Sc3BrCl2I6 (Cm) was studied in vdW-DF3-opt2, where its energy of mixing from ScBrI2 and ScClI2 in the Cm structure equals 0.098 meV/atom.